First-principles data

| Formula | Space group | Case | Method | Remark | Result |
|---|---|---|---|---|---|
| S | P3221 | [1-100], [11-20] shear strain component = +2.4% | HSE06+D3 | - | average nearest-neighbor distance 2.041 angstrom; shortest bond length from S to its first coordination sphere 2.039 angstrom; longest center-to-vertex distance in the S coordination polyhedron 2.044 angstrom |
| In2Rb | Imma | same cell size and shape as CsIn2 | r2SCAN meta-GGA | - | average nearest-neighbor distance 3.330 angstrom; Rb-site bond length averaged over the 14 nearest neighbours 3.959 angstrom |
| Si-III | - | [001], [110] shear strain component = +3.6% | r2SCAN meta-GGA | - | average nearest-neighbor distance 2.317 angstrom; shortest bond length from Si to its first coordination sphere 2.313 angstrom; longest center-to-vertex distance in the Si coordination polyhedron 2.408 angstrom |
| N2ScV | R-3m | same cell size and shape as ScTiN2 | r2SCAN meta-GGA | - | average nearest-neighbor distance 2.152 angstrom; V-site bond length averaged over the 6 nearest neighbours 2.126 angstrom |
| A15 IrNb3 | - | +1% biaxial strain in (001), no Poisson relaxation | r2SCAN meta-GGA | - | average nearest-neighbor distance 2.665 angstrom; shortest bond length from Nb to its first coordination sphere 2.575 angstrom; longest center-to-vertex distance in the Nb coordination polyhedron 3.180 angstrom |
| F6NiPd | R-3 | [0001], [11-20] shear strain component = +1.5% | HSE06 hybrid DFT | - | average nearest-neighbor distance 1.915 angstrom; shortest bond length from Pd to its first coordination sphere 1.903 angstrom; longest center-to-vertex distance in the Pd coordination polyhedron 1.907 angstrom |
| Al4As2PSb | P-42m | same cell size and shape as Ga4PAs2Sb | r2SCAN meta-GGA | - | average nearest-neighbor distance 2.447 angstrom; Al-site bond length averaged over the 4 nearest neighbours 2.484 angstrom |
| Cu3N | P6322 | same cell size and shape as Ni3N | r2SCAN meta-GGA | - | average nearest-neighbor distance 1.911 angstrom; Cu-site bond length averaged over the 2 nearest neighbours 1.911 angstrom |
| Cu2Pt3 | P-3m1 | same cell size and shape as Cu2Al3 | r2SCAN meta-GGA | - | average nearest-neighbor distance 2.465 angstrom; average distance from the Pt site to the atoms in its nearest-neighbour shell 2.668 angstrom |
| CoSn4 | Ccce | same cell size and shape as AuSn4 | GGA-PBEsol | - | average nearest-neighbor distance 2.752 angstrom; Co-site bond length averaged over the 8 nearest neighbours 2.763 angstrom |
| L12 Co3Ti | Pm-3m | +2.4% biaxial strain in (110), no Poisson relaxation | r2SCAN meta-GGA | doubtful | average nearest-neighbor distance 2.536 angstrom; shortest bond length from Co to its first coordination sphere 2.536 angstrom; longest center-to-vertex distance in the Co coordination polyhedron 2.597 angstrom |
| fergusonite LuNbO4 | - | uniaxial strain ∥ [100]: +2.4%, transverse dimensions constant | r2SCAN meta-GGA | - | average nearest-neighbor distance 1.952 angstrom; shortest bond length from Lu to its first coordination sphere 2.308 angstrom; longest center-to-vertex distance in the Lu coordination polyhedron 2.375 angstrom |